DFT results

crystal  symmetry  theory  remark  E$_{form}$ [eV atom⁻¹]
RuW$_{2}$Ti$_{2}$  I4/mmm  DFT (PBEsol)  -  -0.37
MgCaS$_{2}$  P4/mmm  hybrid DFT (HSE06)  doubtful: it includes the strain energy of another functional's geometry  -1.85